LaTaO4 (P-4m2) | MACE-MPA-0 (machine-learned potential) | energy of formation: -3.1 eV per atom
Ti2ZrCN2 (P3m1) | DFT (PBEsol) | density of states within about 0.2 eV of the Fermi level: 0.371 states/eV per atom
BaZrS<sub>3</sub> (P6<sub>3</sub>/mmc) | MACE-MPA-0 (machine-learned potential) | elastic constant C11: 66.63 GPa | elastic constant C12: 29.12 GPa | elastic constant C13: 18.70 GPa | elastic constant C33: 112.3 GPa | elastic constant C44: -13.62 GPa
Li<sub>3</sub>Ag<sub>3</sub>I<sub>5</sub>Br (P3m1) | SevenNet-l3i5 (machine-learned potential) | energy of formation: -0.8 eV per atom